DFT results

At the PET-MAD-S 1.6 (machine-learned potential) level, hexagonal GaIr3Y2 (P6_3/mmc, #194) shows a lowest optical phonon at the zone centre (negative if imaginary) of 63.08 cm⁻¹. At the PET-OMat-S (machine-learned potential) level, BaRh2Zn2 (I4/mmm) shows a lowest optical phonon at the zone centre (negative if imaginary) of 25.77 cm⁻¹. According to PBEsol, tetragonal AgNiSrGe (P4/nmm, #129) has a lowest optical phonon at the zone centre (negative if imaginary) of 35.25 cm⁻¹. At the PBEsol level, tetragonal Cd2Rb3Cl7 (I4/mmm, #139) shows a lowest optical phonon at the zone centre (negative if imaginary) of 26.51 cm⁻¹. According to PBEsol, CaRuBN (P4/nmm) has a lowest optical phonon at the zone centre (negative if imaginary) of 122.2 cm⁻¹. According to PET-OMat-S (machine-learned potential), tetragonal PdPtFe2 (P4/mmm, #123) has a lowest optical phonon at the zone centre (negative if imaginary) of 71.84 cm⁻¹. At the PET-OMAD-S (machine-learned potential) level, tetragonal Mo3Ti5 (P4/mmm, #123) shows a lowest optical phonon at the zone centre (negative if imaginary) of 23.46 cm⁻¹. According to PET-MAD-S 1.6 (machine-learned potential), Pd3Ag4 (Immm) has a lowest optical phonon at the zone centre (negative if imaginary) of 51.31 cm⁻¹. According to PBEsol, hexagonal GaPd2Sr (P6_3/mmc, #194) has a lowest optical phonon at the zone centre (negative if imaginary) of 39.63 cm⁻¹. At the SevenNet-0+D3(BJ) (machine-learned potential) level, triclinic Re2SeTe3 (P-1, #2) shows a lowest optical phonon at the zone centre (negative if imaginary) of 28.47 cm⁻¹. At the MACE-MPA-0 (machine-learned potential) level, YNi2SiP (I4mm) shows a lowest optical phonon at the zone centre (negative if imaginary) of 126.5 cm⁻¹. According to PBEsol, tetragonal NbScSi (P4/nmm, #129) has a lowest optical phonon at the zone centre (negative if imaginary) of 158.7 cm⁻¹. At the MACE-MPA-0 (machine-learned potential) level, Ni4CuSn (C2/m) shows a lowest optical phonon at the zone centre (negative if imaginary) of 116.7 cm⁻¹. At the PBEsol level, tetragonal Zn2AgHf2 (P4/mbm, #127) shows a lowest optical phonon at the zone centre (negative if imaginary) of 58.31 cm⁻¹. According to PET-MAD-S 1.6+D3(BJ) (machine-learned potential), monoclinic Hf3S2Se2Te2 (C2, #5) has a lowest optical phonon at the zone centre (negative if imaginary) of 60.12 cm⁻¹. At the PBEsol level, V2Pt (Fmmm) (remark: doubtful: it relaxed to a cell whose proportions differ from the given one's by over 8%) shows a lowest optical phonon at the zone centre (negative if imaginary) of 134.8 cm⁻¹. According to rVV10, orthorhombic Sc2O2ClBr (Pmm2, #25) has a lowest optical phonon at the zone centre (negative if imaginary) of 55.60 cm⁻¹. According to PBEsol, orthorhombic SnSi3CGe3 (Amm2, #38) has a lowest optical phonon at the zone centre (negative if imaginary) of 56.22 cm⁻¹. At the PET-OMat-S (machine-learned potential) level, Au8AgZn6 (R-3) shows a lowest optical phonon at the zone centre (negative if imaginary) of 32.35 cm⁻¹. At the PET-OMat-S (machine-learned potential) level, tetragonal CoLa4Te2 (I4/mmm, #139) shows a lowest optical phonon at the zone centre (negative if imaginary) of 42.08 cm⁻¹. According to PET-OMat-S (machine-learned potential), orthorhombic Ni6PdCo5 (Cmmm, #65) has a lowest optical phonon at the zone centre (negative if imaginary) of 130.4 cm⁻¹. According to PET-OMat-S (machine-learned potential), orthorhombic NiRh4 (Immm, #71) has a lowest optical phonon at the zone centre (negative if imaginary) of 113.8 cm⁻¹. At the PBEsol level, AgInSn2 (P4/mmm) shows a lowest optical phonon at the zone centre (negative if imaginary) of 39.97 cm⁻¹. According to PBEsol, monoclinic Al2PdLa2 (C2/m, #12) has a lowest optical phonon at the zone centre (negative if imaginary) of 49.43 cm⁻¹. According to PBEsol, tetragonal CuZr4Mg (P4/mmm, #123) has a lowest optical phonon at the zone centre (negative if imaginary) of 71.27 cm⁻¹. At the PBEsol level, rhombohedral InPt2Ba (R-3m, #166) shows a lowest optical phonon at the zone centre (negative if imaginary) of 57.03 cm⁻¹. According to PBEsol, monoclinic HfSc5N6 (C2/m, #12) has a lowest optical phonon at the zone centre (negative if imaginary) of 174.9 cm⁻¹. At the MACE-MPA-0 (machine-learned potential) level, Ti4VBi2 (I4/mcm) shows a lowest optical phonon at the zone centre (negative if imaginary) of 63.04 cm⁻¹. At the rVV10 level, monoclinic BiCaBS4 (C2/m, #12) shows a lowest optical phonon at the zone centre (negative if imaginary) of 21.12 cm⁻¹. At the MACE-MPA-0 (machine-learned potential) level, TiTaB3 (Cmcm) shows a lowest optical phonon at the zone centre (negative if imaginary) of 139.9 cm⁻¹. At the SevenNet-l3i5 (machine-learned potential) level, tetragonal MnTa4Si (P4/mcc, #124) shows a lowest optical phonon at the zone centre (negative if imaginary) of -129.4 cm⁻¹. At the PBEsol level, rhombohedral Al5As3Sb2 (R3m, #160) shows a lowest optical phonon at the zone centre (negative if imaginary) of 39.57 cm⁻¹.